r2SCAN predicts that rhombohedral Cd5 Pb1 S1 Se5 (No. 146) has a hole mass (harmonic mean over directions) of 0.992 m_e. WC gives hexagonal Li1 Rb1 Te1 (No. 187) a hole mass (harmonic mean over directions) of 0.633 m_e. PBEsol predicts that Sc3In3AlGaN8 (P2/m) (remark: doubtful) has a hole mass (harmonic mean over directions) of 0.543 m_e. PBEsol gives tetragonal Ge1 N4 Si1 Zn2 (No. 82) (remark: doubtful) a hole mass (harmonic mean over directions) of 0.684 m_e. r2SCAN gives triclinic Ga1 S1 Sb1 Se3 (No. 1) (remark: doubtful) a hole mass (harmonic mean over directions) of 0.518 m_e. HLE17 predicts that orthorhombic Au2 Cs2 S1 Se3 (No. 38) (remark: doubtful) has a hole mass (harmonic mean over directions) of 1.530 m_e. OFR2 predicts that monoclinic Al1 I6 In1 Na4 (No. 12) has a hole mass (harmonic mean over directions) of 0.482 m_e and an energy of mixing from Na2AlI3 and Na2InI3 in the Immm structure of 0.347 meV/atom. r²SCAN+rVV10 predicts that tetragonal As1 Nb1 O4 (No. 88) has a hole mass (harmonic mean over directions) of 0.979 m_e. TASK predicts that trigonal Al1 As1 Bi1 Ga1 (No. 156) has a hole mass (harmonic mean over directions) of 0.054 m_e. WC predicts that rhombohedral Ca1 Mg1 Se2 (No. 160) has a hole mass (harmonic mean over directions) of 0.381 m_e. HLE16 predicts that tetragonal Ag1 C2 Cs1 (No. 123) (remark: doubtful) has a hole mass (harmonic mean over directions) of 1.532 m_e. PBEsol gives monoclinic Ge1 O8 Zr3 (No. 12) a hole mass (harmonic mean over directions) of 2.044 m_e, a shear modulus (Hill average) of 99.12 GPa, a Young's modulus (Hill average) of 256.8 GPa, a Poisson's ratio (Hill average) of 0.295 and a longitudinal speed of sound in a polycrystal of 7.855 km/s.